[DD-PBE0 on HSE06 geometries] monoclinic HfO₂ in P2₁/c, Ta–Lu defect pair (Ta_Hf–Lu_Hf), charge +1, spin 1/2, about C1 symmetry, nucleus: Hf with 7 O at 2.03 to 2.29 Å, 2.14 Å from the atom with the most spin (remark: the isotropic part lacks core polarization): Hf-177 isotropic HFCC = -17.7 MHz, axial part (A∥ − A_iso)/2 of the ¹⁷⁷Hf hyperfine tensor = -0.77 MHz